Calculated properties

According to DFT (r2SCAN), MgThN2 in I41/amd (no spin) has an E<sub>form</sub> of -1.34 eV per atom. At the r2SCAN+U level, Li7Co3O8(O2) in C2/m shows a V/N of 8.0 Å^3/atom.